gas-phase WO(CH<sub>3</sub>)F<sub>3</sub> + Al(CH<sub>3</sub>)<sub>3</sub> ligand-exchange product complex before dissociation into WO(CH<sub>3</sub>)<sub>2</sub>F<sub>2</sub> and Al(CH<sub>3</sub>)<sub>2</sub>F, singlet
functional: ωB97X-V
separation of the aluminum and fluorine atoms between which the reaction forms a bond: 1.82 Å
Mayer bond order of the Al–F bond formed in the reaction: 0.61

gas-phase Al(CH<sub>3</sub>CH(CH<sub>3</sub>)O)(CH<sub>3</sub>)F + HF → Al(CH<sub>3</sub>CH(CH<sub>3</sub>)O)F<sub>2</sub> + CH<sub>4</sub>
functional: ωB97X-D3(BJ)
r_Al–F (new bond in product 1): 1.64 Å
Mayer bond order (MBO) of the newly formed Al–F bond in the first product: 1.13
Al Hirshfeld charge (first product): 0.77 e
length of the new hydrogen–carbon bond in the second reaction product: 1.10 Å
MBO of the newly formed H–C bond in product 2: 1.00